Computed values

## KNbSe$_2$ in P6$_3$/mmc, neutral missing selenium atom
r²SCAN results
E$_f$(V$_X$) for the most electronegative element X: 4.22 eV
M$_{tot}$(with vacancy) − M$_{tot}$(pristine): 0.00 μ_B

## KTcCuH$_9$ in Amm2, neutral missing hydrogen atom
r²SCAN results
E$_f$(V$_X$) for the most electronegative element X: 0.81 eV
M$_{tot}$(with vacancy) − M$_{tot}$(pristine): 1 μ_B